First-principles data

At the DFT (PBEsol) level, Ti2Cr in Cmcm (at 4 GPa) shows a mean density of states in a window of roughly ±0.2 eV centred on E_F of 1.384 states/eV per atom.

According to LAK, Se6SnTaZr in P3m1, trigonal has a mean density of states in a window of roughly ±0.2 eV centred on E_F of 0.292 states/eV per atom.

According to DFT (r2SCAN), Zr5Zn in P4/mmm has a mean density of states in a window of roughly ±0.2 eV centred on E_F of 1.231 states/eV per atom.

According to hybrid DFT (HSE06), In2Ni in Fm-3m, cubic (in the AuIn2 lattice) has a mean density of states in a window of roughly ±0.2 eV centred on E_F of 0.428 states/eV per atom, a spin polarisation near the Fermi level of -4.63 % and a largest atomic spin magnetic moment of 0.144 Bohr magnetons.

At the r2SCAN+SOC level, La3S2Se in P-3m1, trigonal (in the Y3SeS2 lattice) shows a mean density of states in a window of roughly ±0.2 eV centred on E_F of 0.466 states/eV per atom.

According to rMS-RPBEl, Zr6N2O in P-31m has a mean density of states in a window of roughly ±0.2 eV centred on E_F of 0.794 states/eV per atom.

At the revTPSS level, Co2CsP2 in I4/mmm, tetragonal (uniaxial ε_[001] = +1.6%, ε_⊥ = 0) shows a mean density of states in a window of roughly ±0.2 eV centred on E_F of 0.476 states/eV per atom.

At the DFT (PBEsol) level, ordered Hf0.75Zr0.25N in Pmm2, orthorhombic shows a mean density of states in a window of roughly ±0.2 eV centred on E_F of 0.263 states/eV per atom, a Voigt–Reuss–Hill shear modulus of 167.6 GPa, a Hill Young's modulus E_H of 417.9 GPa, a Poisson's ratio ν_H in the Hill approximation of 0.247, a v_L (polycrystal) of 6.363 km s⁻¹ and a v_t (polycrystal) of 3.689 km s⁻¹.

At the SOGGA level, MoTe6V2 in C2/m, monoclinic (uniaxially strained by -0.75% along [010]) (remark: doubtful) shows a mean density of states in a window of roughly ±0.2 eV centred on E_F of 0.435 states/eV per atom.

At the hybrid DFT (HSE06) level, sodium hexasulfide in Imm2, orthorhombic shows a mean density of states in a window of roughly ±0.2 eV centred on E_F of 0.130 states/eV per atom.

According to rev-vdW-DF2, ordered Hf3Te0.5Se1.5 in Amm2, orthorhombic (in the Ti6TeSe3 lattice) has a mean density of states in a window of roughly ±0.2 eV centred on E_F of 0.395 states/eV per atom.

According to DFT (r2SCAN), AlGa3NSb3 in Pmm2, orthorhombic has a mean density of states in a window of roughly ±0.2 eV centred on E_F of 0.085 states/eV per atom.

At the HSE12s level, CoNiSiZn in F-43m, cubic shows a mean density of states in a window of roughly ±0.2 eV centred on E_F of 0.212 states/eV per atom, a spin polarisation near the Fermi level of -4.76 % and a largest atomic spin magnetic moment of 1.845 Bohr magnetons.

According to hybrid DFT (HSE06), TiRuAl5 in P4/mmm has a mean density of states in a window of roughly ±0.2 eV centred on E_F of 0.296 states/eV per atom.

According to hybrid DFT (HSE06), ordered Hf0.5Ti0.5V2 in F-43m, cubic has a mean density of states in a window of roughly ±0.2 eV centred on E_F of 1.892 states/eV per atom.

At the LAK level, Cu2SiTi in F-43m, cubic shows a mean density of states in a window of roughly ±0.2 eV centred on E_F of 0.547 states/eV per atom and a Fermi-surface average of v_F of 3.483 10⁵ m/s.